Calculated properties

B6NP5 [Pmm2], +3% biaxial strain in the (001) plane by WC -> directional harmonic mean hole mass ⟨1/mh*⟩⁻¹ 0.313 m₀
GaBr2 [Cm], on the lattice of GaI2 by optB88-vdW -> directional harmonic mean hole mass ⟨1/mh*⟩⁻¹ 2.381 m₀
BaCdAsF [P4/nmm], -1.5% uniaxial strain along [001] by DFT-PBEsol -> directional harmonic mean hole mass ⟨1/mh*⟩⁻¹ 0.349 m₀, strain-induced change in total energy 0.689 meV per atom, uniaxial stress (tension positive) -0.623 GPa
delafossite CuGaO2, +1.12% shear strain between [1-100] and [0001] by DFT-HSE06 (remark: doubtful) -> directional harmonic mean hole mass ⟨1/mh*⟩⁻¹ 2.324 m₀
Na2ScBiSe2S2 [P2/m], +0.5% biaxial strain in the (001) plane by vdW-DF-cx -> directional harmonic mean hole mass ⟨1/mh*⟩⁻¹ 0.418 m₀, strain-induced change in total energy 0.295 meV per atom, mean biaxial stress (tension positive) 0.511 GPa
NaBrI6 [R-3m] by DFT-r2SCAN -> directional harmonic mean hole mass ⟨1/mh*⟩⁻¹ 1.781 m₀
Na2La2BiCl5 [I4/mmm] by r2SCAN+D3(BJ) -> directional harmonic mean hole mass ⟨1/mh*⟩⁻¹ 0.209 m₀
C10H8Br2Cl2N2Pd [P-1], at 1 GPa by vdW-DF-C09 (remark: doubtful) -> directional harmonic mean hole mass ⟨1/mh*⟩⁻¹ 3.567 m₀
Na2SiSe3 [Cmc21] by SCAN (remark: doubtful: the cell isn't fully relaxed) -> directional harmonic mean hole mass ⟨1/mh*⟩⁻¹ 1.037 m₀
Na4AuI5 [R-3m] by mBJ -> directional harmonic mean hole mass ⟨1/mh*⟩⁻¹ 1.283 m₀
Cd2Zn2SeTe3 [P3m1] by DFT-r2SCAN -> directional harmonic mean hole mass ⟨1/mh*⟩⁻¹ 0.246 m₀
HfSiO4 [I41/amd], -0.75% uniaxial strain along [110] by DFT-PBEsol -> directional harmonic mean hole mass ⟨1/mh*⟩⁻¹ 2.302 m₀, strain-induced change in total energy 0.350 meV per atom, uniaxial stress (tension positive) -1.227 GPa
As2S2Se [R-3m] by rev-vdW-DF2 (remark: doubtful) -> directional harmonic mean hole mass ⟨1/mh*⟩⁻¹ 0.363 m₀
CaPdO3 [P63/mmc], at 8 GPa by DFT-r2SCAN -> directional harmonic mean hole mass ⟨1/mh*⟩⁻¹ 1.953 m₀
Ar [Im-3m], at 2 GPa by TASK (remark: doubtful) -> directional harmonic mean hole mass ⟨1/mh*⟩⁻¹ 2.454 m₀
C4H5BrIN3 [P-1] by HSE06+D3 (remark: doubtful) -> directional harmonic mean hole mass ⟨1/mh*⟩⁻¹ 6.686 m₀